RbNa2H2F (space group I4/mmm) / TM / mean atomic volume: 17.6 Å^3/atom